Within HSE06, substitutional N at the O site in amorphous InGaZnO4 (at an O site with original In–O bond lengths of 2.05, 2.06 and 2.12 Å) (remark: a learned potential made the glass; not checked against measurements, and a related check on crystals missed; a single hole may be bound too weakly; one site in one model; includes a lasting rearrangement of the glass) is found to have an effective correlation energy U_eff of 0.57 eV.